DFT results

Calculations on a La2TiVN5(100) slab in Cmc21, orthorhombic (terminated by La2TiVN5 over La2TiVN5, from the bulk band edges) with DFT-r2SCAN yield an electron affinity of 2.36 eV.